Simulation summary

Task: estimate the PBEsol on HSE06 geometries result for the Ti_Hf–Sc_Hf pair in monoclinic hafnia (P21/c) (charge 0, spin 1/2, about C1 symmetry, nucleus: Sc with 7 O at 2.12 to 2.32 Å, part of the defect, 2.19 Å from the atom with the most spin) (remark: not checked against measurements; a lower, rearranged state exists).
Answer: nuclear quadrupole coupling constant of ⁴⁵Sc 13.9 MHz

Task: estimate the HSE06 hybrid DFT result for the Sc_Mg–B_Mg pair in magnesia (Fm-3m) (charge -1, spin 1/2, about Cs symmetry, nucleus: Sc with 6 O at 2.05 to 2.41 Å and 1 B at 2.38 Å, part of the defect, 2.38 Å from the atom with the most spin) (remark: not checked against measurements).
Answer: nuclear quadrupole coupling constant of ⁴⁵Sc -16.0 MHz and EFG asymmetry (Vxx − Vyy)/Vzz 0.28

Q: What does HSE06 hybrid DFT give for the Sc_Si–O_C pair in 4H-silicon carbide (P63mc) (4H polytype, charge 0, spin 1/2, on the hexagonal site of C and the quasi-cubic site of Si, about C1 symmetry, nucleus: Sc with 1 O at 2.05 Å and 3 C at 2.11 to 2.15 Å, part of the defect, 3.05 Å from the atom with the most spin) (remark: not checked against measurements)?
A: The nuclear quadrupole coupling constant of ⁴⁵Sc is 14.0 MHz and the EFG asymmetry (Vxx − Vyy)/Vzz is 0.30.

Q: What does r2SCAN on HSE06 geometries give for the Va_O–Sc_Hf pair in ordered Hf0.5Zr0.5O2 (Pc) (polar orthorhombic phase, Hf and Zr in alternate (001) planes, charge 0, spin 1/2, on the O site with 2 Hf and 1 Zr at a mean 2.11 Å, about C1 symmetry, nucleus: Sc with 6 O at 2.11 to 2.29 Å, part of the defect, 3.91 Å from the atom with the most spin) (remark: not checked against measurements)?
A: The nuclear quadrupole coupling constant of ⁴⁵Sc is -25.2 MHz.

Task: estimate the r2SCAN on HSE06 geometries result for Mn on Ga's site next to Sc on Ga's site in wurtzite GaN (P63mc) (charge 0, spin 2, about Cs symmetry, nucleus: Sc with 4 N at 2.05 to 2.09 Å, part of the defect, 3.17 Å from the atom with the most spin) (remark: not checked against measurements).
Answer: nuclear quadrupole coupling constant of ⁴⁵Sc -5.98 MHz